Calculated properties

## film of α-Ti3AlC2(0001) on tetragonal Sr2TiO4(001)
r2SCAN+rVV10 with HSE06 band edges results
remark: this method failed a lab check: a barrier's change between two metals on one substrate
Schottky barrier Φ_n: -0.350 eV
Schottky barrier Φ_p: 3.88 eV

## hexagonal Zr3Al3C5(0001)/orthorhombic RuB2(001) interface
r2SCAN+rVV10 results
W_sep: 3.47 J m⁻²
smallest cross-interface atomic separation: 2.28 Å
contact potential difference (CPD): -0.797 eV

## Pnma GeS(001) on R-3c AlF3(01-12)
r2SCAN+rVV10 with HSE06 band edges results
valence band offset ΔE_v (positive if lower in AlF3): 7.61 eV
conduction band offset ΔE_c (positive if lower in AlF3): -1.45 eV

## cubic RbH(100)/cubic SrTiO3(100) heterojunction
r2SCAN+rVV10 with HSE06 band edges results
valence band offset ΔE_v (positive if lower in SrTiO3): 0.248 eV
conduction band offset ΔE_c (positive if lower in SrTiO3): 0.814 eV